DFT results

Q: What does r²SCAN+rVV10 give for ScHf₃Zr₂CuTe₂ (P3₁21)?
A: The volume is 20.9 Å³ per atom.